## H-passivated Si(100)-(2×1), each dimer atom bonded to one H, reaction Si-H* + MoCl5 → Si-Cl* + MoHCl4 (ligand's swap with surface hydrogen), 1.18 nm² cell
transition-state theory on r2SCAN+rVV10 results
remark: not checked against measurements
log10 of the surface reaction rate constant in s⁻¹, starting from the adsorbed state, at 300 °C: 6.1
log10 of the surface reaction rate constant in s⁻¹, starting from the adsorbed state, at 400 °C: 7.0